- an O vacancy with added H near the interface of amorphous SiO2 on amorphous InGaZnO4 (model 2), 2.1 Å into the amorphous InGaZnO4 from interface 2: HSE06 (remark: one site in one model; a lower structure may be missing; the passivant doesn't stay bonded at the defect; its depth differs with its charge; not checked against measurements) binding energy (positive if bound) relative to interstitial H 5.0 Å into the amorphous InGaZnO<sub>4</sub>, Fermi level at the VBM of amorphous InGaZnO<sub>4</sub> -0.09 eV, E<sub>b</sub>(H) referenced to H interstitial 5.0 Å inside a-InGaZnO<sub>4</sub>, bound > 0, E<sub>F</sub> = midgap of a-InGaZnO<sub>4</sub> -0.09 eV, H dissociation energy to interstitial H 5.0 Å into a-InGaZnO<sub>4</sub>, E<sub>F</sub> at the CBM of a-InGaZnO<sub>4</sub> -0.09 eV